Q: What does DFT (PBEsol) give for hexagonal LaFe₂Ga in P6₃/mmc, no. 194?
A: The average DOS within approximately ±0.2 eV of the Fermi level is 1.061 states/eV per atom, the largest single-site spin moment (m_max) is 1.361 μB and the orbital part of the moment on the most strongly magnetic element is 0.032 μB.

Q: What does DFT-LDA give for Ta2MoS4Se2 in P-6m2?
A: The average DOS within approximately ±0.2 eV of the Fermi level is 0.579 states/eV per atom.

Task: estimate the HISS result for monoclinic PdCo₃SiGe₃ in Cm, no. 8 (-1.6% equibiaxial strain in (100)).
Answer: average DOS within approximately ±0.2 eV of the Fermi level 0.208 states/eV per atom, energy difference ΔE with respect to the unstrained lattice 5.046 meV/atom and average in-plane stress (tensile positive) -4.145 GPa

Q: What does HISS give for hexagonal nickel disulfide in P6₃mc, no. 186 ([11-20] axis strained by -3.6%, remaining dimensions unchanged)?
A: The average DOS within approximately ±0.2 eV of the Fermi level is 0.148 states/eV per atom.

Task: estimate the DFT (PBEsol) result for orthorhombic ZrZnPbAl in Pmmm, no. 47 (-1.6% equibiaxial strain in (001)).
Answer: average DOS within approximately ±0.2 eV of the Fermi level 0.425 states/eV per atom, energy difference ΔE with respect to the unstrained lattice 3.846 meV/atom and average in-plane stress (tensile positive) -1.992 GPa

Task: estimate the DFT (PBEsol) result for orthorhombic Mo₃Pt₃Co₂ in Pmm2, no. 25 (shear strain of +4.5% between the [001] and [100] directions).
Answer: average DOS within approximately ±0.2 eV of the Fermi level 0.993 states/eV per atom, spin polarization P close to the Fermi level -20.29 %, largest single-site spin moment (m_max) 1.399 μB, energy difference ΔE with respect to the unstrained lattice 9.959 meV/atom and shear stress σs 5.064 GPa

Q: What does DFT (PBEsol) give for LaZnGa in Imma?
A: The average DOS within approximately ±0.2 eV of the Fermi level is 0.497 states/eV per atom, the G_VRH is 38.85 GPa, the polycrystalline Young's modulus (Hill) is 98.74 GPa, the energy relative to the Imm2 phase is 43.38 meV/atom, the Poisson's ratio (Voigt–Reuss–Hill average) is 0.271 and the polycrystalline P-wave velocity is 4.078 km s⁻¹.

Q: What does r2SCAN meta-GGA give for monoclinic ordered Sc₂Si₀.₅Ge₀.₅Se in P2/m, no. 10?
A: The average DOS within approximately ±0.2 eV of the Fermi level is 0.169 states/eV per atom.